Calculated properties

crystal & symmetry & case & theory & remark & result \\
\hline
TaGaCd2P4 & Pmm2, #25 & - & DFT-PBEsol & - & B0 72 GPa \\
NbZrHfN3 & Imm2, #44 & biaxially strained by +1.6% in the (001) plane, cell otherwise fixed & PET-OMAD-S (machine-learned potential) & - & energy relative to the unstrained structure 10.93 meV per atom; direction-averaged in-plane stress σip (positive for tension) 9.446 GPa \\
Ti3Nb2N5 & I4/mmm, #139 & +2% strain applied along the [100] axis & DFT-PBEsol & - & N(E) within ~0.2 eV of EF 0.443 states/eV per atom; energy relative to the unstrained structure 5.040 meV per atom; uniaxial stress (tension positive) 8.144 GPa \\
VSc2N3 & P-3m1, #164 & +2.4% strain applied along the [11-20] axis & DFT-PBE & - & N(E) within ~0.2 eV of EF 0.283 states/eV per atom \\
AlGaLa2O6 & R-3, #148 & cell parameters taken from In2GaAlO6 & DFT-PBEsol & - & harmonic average of the effective mass of holes over crystal directions 1.160 m0 \\
Heusler AlFe2Mn & - & +2.4% [110] uniaxial strain, lateral dimensions fixed & DFT-PBEsol & not the ground state & mean nearest-neighbour distance 2.424 Å; shortest Mn–neighbor distance in the first coordination shell 2.423 Å; longest center-to-vertex distance in the Mn coordination polyhedron 2.466 Å \\
Sn4CuAg11 & Pmm2, #25 & - & revTPSS & doubtful: the k-mesh, or the interpolation on it, may be too coarse & N(E) within ~0.4 eV of EF 0.255 states/eV per atom \\
iron(III) niobate & Cmmm, #65 & collinear AFM, moments changing sign from one (010) plane to the next & DFT-PBEsol & - & net spin moment 0.00 μB/atom \\
tungsten ditelluride & - & 2D slab, uniaxial strain εxx = +3%, x ∥ shortest lattice vector & DFT-PBE & - & electron affinity χ 3.79 eV \\
ZrTi3Si8 & Pmm2 & - & DFT-PBEsol & - & N(E) within ~0.4 eV of EF 0.272 states/eV per atom \\
GeSiO4 & Cmmm, #65 & +1.2% strain applied along the [001] axis & MACE-MPA-0 (machine-learned potential) & without LO-TO splitting & maximum zone-center phonon frequency (no LO-TO splitting) 856 cm-1 \\
Ag7V5O12 & C2, #5 & - & PBE+U & - & length of lattice vector a 6.445 Å; cell length b 9.313 Å; length of lattice vector c 10.04 Å; conventional unit cell angle β 101.2 degrees \\
W2Ta2S3Se5 & P3m1 & - & PBE+D3(BJ) & - & formation energy -0.80 eV/atom \\
Mo2Se3Te & P3m1, #156 & -0.75% strain applied along the [0001] axis & PBE+D3(BJ) & without LO-TO splitting & maximum zone-center phonon frequency (no LO-TO splitting) 343 cm-1 \\
Ga3AsSb2 & Imm2, #44 & -2.4% strain applied along the [100] axis & PET-OMAD-S (machine-learned potential) & - & lowest optical-branch frequency at the BZ center (negative for an imaginary mode) 55.86 cm-1 \\
Cu3In2AlO6 & C2/m & +3% biaxial strain in the (001) plane, other dimensions held & DFT-PBEsol & - & direction-averaged in-plane stress σip (positive for tension) 10.07 GPa \\